DFT results

r2SCAN+U+rVV10 run on Cs3Rb3VI8 [R-3m] finished: volume = 52.9 Å^3/atom